We ran r2SCAN, from the Fermi surface on Hf3Rh (Cmcm) and found that its average Drude plasma frequency is 2.79 eV.
When CeRu2Si2 (cerium ruthenium silicide) (I4/mmm, tetragonal) is calculated with r2SCAN+rVV10, from the Fermi surface, the average Drude plasma frequency is 3.31 eV.
We ran r2SCAN, from the Fermi surface on Ni3RuSi4 (Pm) and found that its average Drude plasma frequency is 3.56 eV.
We ran r2SCAN, from the Fermi surface on Au$_{3}$Cd (Pm-3m) and found that its average Drude plasma frequency is 8.56 eV.